First-principles data

Compound  Space group  System  Method  Remark  Result
clean (10-10)-oriented AlN surface  -  F atom (bonded to Si, and to Al of the surface; one of 2 alike) of intact adsorbed SiF4, areal coverage of 1.08 per square nanometer  r²SCAN on r²SCAN+rVV10 geometries  at best metastable, as a reacted form is lower  Bader atomic charge q(F) in the electronic ground state -0.87 e
a Si vacancy near the interface of SiO2 on Si(001) (model 3)  -  2.0 Å into the Si from interface 2, at a site bonded to 4 Si  HISS  one site in one model; a nearby site is lower; a lower state of another sort isn't counted; the defect moves or rebonds away from this site; includes a wider rearrangement of the stack; not converged with the cell's size; the same calculation in HSE06 missed its lab check  effective correlation energy U for defect charge q = +1 -1.17 eV
surface-bound C6H6 on aluminum-terminated Al3Ti(110)  -  -  optB88-vdW//rev-vdW-DF2  the same calculation in rev-vdW-DF2 missed its lab check  adsorption energy E_ads (negative = bound) -0.59 eV; formation energy with CH4(g) and H2(g) as reference states 5.69 eV
amorphous Ga-Zn oxide (Ga:Zn = 1:1)  -  O atom (neighbours Ga at 1.85 Å (which has 4 O), Ga at 1.87 Å (3 O), Zn at 1.95 Å (4 O); 1.81 Å from the defect) at an O vacancy holding one H (charge -1; as H on metal; the missing O was bonded to 2 Ga and 1 Zn; nearest metals Ga at 1.9 Å, Zn at 1.9 Å, Ga at 2.4 Å, Zn at 3.2 Å and Ga at 3.3 Å)  HSE06 ΔSCF on r²SCAN geometries  not checked against measurements; a learned potential made the glass; metals trap two of the electrons, and in HSE06 such forms are almost never as stable as charge +1; without the cell's charged background, about 0.2 eV higher per unit of positive charge  ΔBE(O 1s) relative to the O mean in the defect-free film -0.33 eV
amorphous In-Zn oxide (In:Zn = 1:3)  -  Zn atom (bonded to 4 O; 3.71 Å from the defect) at an O vacancy holding one H (charge +1; as H on metal; the missing O was bonded to 4 Zn; nearest metals Zn at 1.7 Å, Zn at 2.0 Å, Zn at 2.4 Å, Zn at 2.6 Å and Zn at 3.4 Å)  r2SCAN meta-GGA  not checked against measurements; a learned potential made the glass; includes a lasting rearrangement of the glass; without the cell's charged background, about 0.2 eV higher per unit of positive charge; with the core hole its sign may differ  Zn 1s binding energy shift in the initial-state approximation, relative to the Zn mean in the pristine film 0.28 eV; initial-state Zn 1s core-level shift (CLS) from the same atom's binding energy in the pristine structure -0.03 eV
SnNbS2  #194  structure optimized with r2SCAN  r²SCAN + Boltzmann transport with a constant relaxation time  this method missed its lab check on Hall coefficients for a constant mean free path; the mean Hall coefficient's sign depends on the scattering that is assumed; so anisotropic that a polycrystal's value can lie far from the mean  295 K ordinary Hall coeff. (low field, B along a, − for electrons, + for holes) 1.56 ×10⁻¹⁰ m³/C; low-field ordinary RH (295 K, H ∥ c) -0.203 ×10⁻¹⁰ m³/C; direction-averaged ordinary low-field Hall coefficient RH at 295 K (negative for electrons) 0.970 ×10⁻¹⁰ m³/C
a free-standing (010) film of 6 cation layers cut from monoclinic (P21/c) ZrO2  -  with 2 H2O taken up on each face per 27 Å² cell  r²SCAN+rVV10  not checked against measurements  tensile surface stress along the 5.13 Å in-plane lattice vector (compression negative) 0.10 N/m; in-plane surface stress normal to the 5.13 Å lattice vector (positive = tensile) -1.24 N/m; absolute in-plane shear surface stress parallel to the 5.13 Å cell edge 0.46 N/m
isolated neutral F–Ni diatomic system  -  lowest electronic state found, positive when Ni carries the partial positive charge  scalar-relativistic r²SCAN  -  dipole moment at R = 0.4 Å -0.27 D; dipole moment at R = 0.45 Å -0.87 D; dipole moment at R = 0.5 Å -1.40 D; dipole moment at R = 0.6 Å -0.58 D; dipole moment at R = 0.7 Å -1.15 D; dipole moment at R = 0.8 Å -1.38 D